DFT results

Crystal & System & Functional & Remark & Harmonic frequency ω [cm^-1] \\
\hline
α-cristobalite SiO2(101) with 4.9 single silanols per nm² & band of the rock of CH3 bonded to C (mixed with the Hf-N stretch of N bonded to two C and Hf; symmetric N-C stretch of CH2 bonded to C and N; the 5th highest in wavenumber of 7 such; one mode per cell) at the reacting site after the step O-H* + Hf(NEt2)4 → O-Hf(NEt2)3* + HNEt2, 1.6 nm² cell & rev-vdW-DF2 & such values missed their lab check in r2SCAN+rVV10; the product may have lower forms & 582 \\